With PBE, we obtain for MgSe (P63mc) a static dielectric constant ε0 of 7.3. In the lab, unstrained Ti3Si0.5Al0.5C2 (alloy, P63/mmc) shows a density of 4.35 g/cm³ (polycrystal, 298 K). With PBE, we obtain for Ti6AlSiC4 (P-6m2) (+1% biaxial strain in the (0001) plane) a lattice constant a of 3.108 angstrom, a c-axis length of 18.08 angstrom, a mass per unit volume of 4.284 g/cc, a mean nearest-neighbour distance of 2.230 angstrom, a minimum distance from Al to its nearest neighbors of 2.901 angstrom and a maximum first-shell Al–neighbour separation r_max of 3.108 angstrom.